Hf3Ti3GeSi2 in P-62m; r²SCAN; theoretical band gap Eg: 0.0 eV